First-principles data

When Mo3WO12 (molybdenum tungsten oxide) [#8] (+2% equibiaxial strain in (001)) is calculated with rev-vdW-DF2 (remark: doubtful), the harmonic mean of the directional hole effective masses is 1.865 m_e.